Relaxed structures from a DFT study of an ordered monolayer of the sulfonic acid C8H18O3S (R-SO3H → RSO3* + H*, R = octyl, H* on a surface anion) on bare Cu2O(111)

They can include metastable forms, forms that only their symmetry keeps from distorting, and reference structures, such as a clean host or a free molecule. Many lattices were held, and may come from another functional. Learned potentials proposed many of the starting structures, and made any amorphous part.

A slab (24 C, 32 Cu, 54 H, 25 O and 3 S atoms), relaxed in rev-vdW-DF2 with the first 24 atoms held:
138
Lattice="0 10.3618 0 -5.9824 0 0 0 0 42" pbc="T T F"
O -2.482 1.739 1
O -5.474 6.92 1
Cu -1.04 2.603 1.627
Cu -4.031 7.784 1.627
Cu -2.604 0.077 1.687
Cu -3.858 2.662 1.716
Cu -5.595 5.258 1.687
Cu -0.867 7.843 1.716
O -5.477 3.472 2.111
O -2.486 8.653 2.111
Cu -2.011 4.684 2.224
Cu -5.002 9.865 2.224
O -0.15 0.395 3.472
O -3.141 5.576 3.472
Cu -5.933 3.676 3.914
Cu -2.941 8.857 3.914
Cu -4.649 1.229 4.211
Cu -1.657 1.218 4.158
Cu -4.649 6.399 4.158
Cu -1.658 6.41 4.211
Cu -3.211 3.872 4.253
Cu -0.219 9.053 4.253
O -3.14 2.11 4.836
O -0.149 7.291 4.836
O -0.241 3.846 5.792
O -3.197 8.989 5.794
Cu -3.264 2.077 6.645
Cu -0.242 2.142 6.613
Cu -4.748 4.693 6.61
Cu -1.727 4.69 6.586
Cu -3.187 7.277 6.586
Cu -1.705 9.846 6.562
Cu -4.676 9.873 6.561
Cu -0.118 7.271 6.67
O -0.211 0.373 7.28
O -3.231 5.543 7.339
O -3.391 2.122 8.451
O -0.06 7.304 8.506
Cu -1.781 2.979 8.84
Cu -1.572 8.276 8.948
Cu -3.238 0.4 9.044
Cu -4.96 2.931 9.043
Cu -4.513 8.205 8.978
Cu -0.185 5.563 9.094
Cu -0.248 0.445 9.16
Cu -2.952 5.893 9.162
O -0.428 3.861 9.833
O -3.06 9.074 9.777
O -3.559 3.665 10.784
H -0.623 3.785 10.803
H -3.057 8.86 10.792
O -2.325 6.254 10.928
O -0.308 0.646 11.068
O -3.116 1.412 11.616
O -0.117 8.647 11.792
S -3.069 2.896 11.924
S -3.066 6.766 12.139
H -3.969 0.709 12.188
O -3.075 8.247 12.155
S -0.036 10.033 12.172
O -4.379 6.165 12.304
O -1.715 3.263 12.363
O -4.687 0.053 12.808
H -5.183 2.733 12.896
C -4.237 3.182 13.248
H -4.373 4.276 13.239
H -2.12 9.97 13.234
H -1.854 5.213 13.417
H -1.079 6.825 13.392
C -1.151 0.039 13.524
H -1.221 1.139 13.544
C -2.037 6.294 13.528
H -3.678 1.557 14.571
C -3.811 2.652 14.608
H -3.797 6.228 14.762
C -2.769 6.63 14.827
H -0.57 8.73 14.785
H -2.833 3.089 14.883
H -2.881 7.726 14.92
C -0.645 9.83 14.853
H -5.609 10.205 15.054
H -5.83 2.569 15.392
C -4.851 3.004 15.675
H -5.001 4.101 15.697
H -2.589 9.838 15.827
H -1.944 4.976 15.966
C -1.566 10.219 16.014
H -1.655 0.96 16.057
C -2.107 6.065 16.087
H -1.102 6.51 16.231
H -4.315 1.408 17.031
C -4.449 2.507 17.062
H -3.983 5.885 17.131
H -3.456 2.925 17.325
C -2.98 6.32 17.316
H -0.942 8.604 17.317
H -3.144 7.41 17.425
C -1.067 9.703 17.366
H -0.058 10.115 17.565
H -0.458 2.437 17.907
C -5.45 2.865 18.159
H -5.591 3.963 18.186
H -3.01 9.652 18.317
H -2.27 4.671 18.528
C -1.999 10.056 18.526
H -2.12 0.794 18.58
C -2.437 5.761 18.63
H -1.443 6.204 18.842
H -4.871 1.272 19.504
C -5.017 2.37 19.538
H -4.37 5.583 19.582
H -4.023 2.797 19.782
C -3.379 6.027 19.805
H -1.374 8.436 19.819
H -3.552 7.118 19.895
C -1.52 9.532 19.88
H -0.523 9.958 20.109
H -1.006 2.277 20.415
C -0.019 2.715 20.654
H -0.172 3.811 20.677
H -3.477 9.428 20.79
C -2.481 9.851 21.026
H -2.627 0.584 21.088
H -2.719 4.395 21.06
C -2.88 5.486 21.145
H -1.887 5.922 21.367
H -5.394 1.135 22.029
C -5.537 2.228 22.026
H -4.833 5.332 22.103
H -4.573 2.687 22.302
C -3.844 5.779 22.294
H -1.855 8.226 22.341
H -3.99 6.864 22.421
C -2 9.319 22.375
H -1.036 9.772 22.658
H -0.281 2.475 22.816
H -2.72 9.537 23.18
H -3.473 5.377 23.25
